LDA predicts that the (11-20) ordered YTe₀.₅S₀.₅ surface (space group P6₃/mmc) (4.0 Å thick film) has a density of states within about 0.2 eV of the Fermi level of 0.781 states/eV per atom.
r²SCAN gives Ag substituting for Ru in Ti3MoRu2 (space group P4/mmm) (1 in 8) a substitution energy of 1.97 eV.
r²SCAN gives the (0 1 0) InTiF₅ surface (space group Imm2) (8.9 Å thick film) an electron affinity of 5.23 eV.
r2SCAN+SOC predicts that the (001) surface of Hf5TaRu6 (space group Immm) (13.6 Å film) (remark: doubtful: it includes the strain energy of another functional's geometry) has a surface energy of 2.28 J/m2.
HSE predicts that the (0 1 0) Mg₃SSe₂ surface (space group Immm) (10.7 Å thick film) has a calculated smallest direct gap of 3.306 eV.
HISS predicts that Pt₄Cu₃Al₃ (space group P3m1) has a density of states within about 0.4 eV of the Fermi level of 0.245 states/eV per atom.
GGA-PBEsol predicts that v_Ge⁰ in Cu₂ZnGeS₂Se₂ (space group Fmm2) (cell size N_atoms = 32) has a calculated gap between filled and empty levels of 0.000 eV.
r²SCAN gives silver tetrathioarsenate (space group Pmn2₁) (remark: doubtful) a calculated widest gap near the Fermi level of 0.858 eV.
PBE0 predicts that Mo_Mg in zincblende magnesium selenide (site fraction 1/27) (remark: doubtful: a hybrid seldom loses a moment, so this one has probably kept a false state from its start) has a calculated widest gap near the Fermi level of 2.217 eV, a calculated gap between filled and empty levels of 2.217 eV, a net spin moment of the cell of 0.000 μB and a largest spin moment on one atom of 0.000 μB. When undoped MgSe (zinc blende, F-43m) is measured, the band gap is 4.05 eV (300 K).
HSE predicts that Sc_Co in L10 CoPt (site fraction 1/16) has a largest spin moment on one atom of 2.431 μB.
r²SCAN gives the (11-20) ordered BaS₀.₂₅Se₀.₇₅ surface (space group R-3m) (11.5 Å thick film) an electron affinity of 1.98 eV.
GGA-PBEsol predicts that the (1 0 0) ordered InAs₀.₈Sb₀.₂ surface (space group Imm2) (6.6 Å thick film) has a calculated smallest direct gap of 0.528 eV.
HSE predicts that the (110) surface of InNiGe (space group F-43m) (6.3 Å film) has a work function of 4.40 eV.
GGA-PBEsol gives the (1 1 0) Tl₂RuCl₂Br₄ surface (space group C2/m) (22.6 Å thick film) a work function of 5.83 eV.
LDA predicts that the (0 1 0) Pt₂Cu surface (space group Cmcm) (11.5 Å thick film) has a work function of 5.74 eV.
LDA predicts that Fᵢ⁰ in CrSb₃S₈ (space group R-3m) (pure-element reservoirs, 24-atom supercell) (remark: doubtful: it includes the strain energy of another functional's geometry) has a defect formation energy of -1.82 eV.
r2SCAN+rVV10 predicts that As_S in ordered Mg₀.₅Hg₀.₅S (space group I-42d) (site fraction 1/16) has a substitution energy of 2.60 eV.
LDA gives Sr3CaZn2 (space group P4mm) a density of states within about 0.2 eV of the Fermi level of 0.836 states/eV per atom.
MS-PBEl predicts that Bᵢ⁰ in Zr₅Rh₂Pt (space group Fmmm) (cell size N_atoms = 32) has a density of states within about 0.4 eV of the Fermi level of 1.052 states/eV per atom.
PET-OMAD-S (machine-learned potential) gives SrCu₃Ge₂ (space group C2/m) (remark: without LO-TO splitting) a top optical phonon of 243 cm-1.
SevenNet-l3i5 (machine-learned potential) gives Sr₂SbAsO₆ (space group C2/m) a shear modulus (Hill average) of 49.87 GPa, a Young's modulus (Hill average) of 132.9 GPa, a highest zone-centre vibration of the computed cell of 601.3 cm⁻¹, a Poisson's ratio (Hill average) of 0.333, a longitudinal speed of sound in a polycrystal of 5.931 km/s and a transverse speed of sound in a polycrystal of 2.971 km/s.
PET-OMat-S+D3(BJ) (machine-learned potential) predicts that the (11-20) rubidium calcium trichloride surface (space group R3c) (15.1 Å thick film) has a surface energy of 0.35 J/m2.
LDA gives the (11-20) Ta₂TiSiC₄ surface (space group P3m1) (8.2 Å thick film) (remark: doubtful: it includes the strain energy of another functional's geometry) a surface energy of 2.36 J/m2.
r²SCAN gives ZrMoO₅ (space group C2/c) a mean distance from Zr to its 6 nearest neighbours of 2.106 Å.